Computed values

Crystal, Space group, Case, Theory, Remark, Result, measured
gamma-InSe, -, "2D sheet, layer count 1", r2SCAN+D3(BJ), -, average nearest-neighbor distance ⟨dNN⟩ 2.645 angstrom; geometric thickness (center to center of the outermost atoms) 5.335 angstrom; a-axis length 4.016 angstrom, -
CaZn3Ga, "I4mm, no. 107", "mercury atom occupying a gallium lattice site (Hg_Ga), 1 out of 5", LDA, doubtful: it includes the strain energy of another functional's geometry, substitution energy 0.22 eV, -
α-ZrI2, -, "2D sheet, 2L", HSE12, -, calculated VBM–CBM gap 0.92 eV, "bulk ZrI2 (α (β-MoTe2 type), P21/m): band gap = 0.1 eV (approximate, electrical)"
KC2N5H4O6, P1, -, HSE06+D3, -, a-axis length 4.649 angstrom; lattice parameter b 6.155 angstrom; c-axis lattice parameter 7.808 angstrom; crystallographic density Dx 1.849 g/cm3; average nearest-neighbor distance ⟨dNN⟩ 1.252 angstrom; average interlayer spacing 4.938 angstrom, -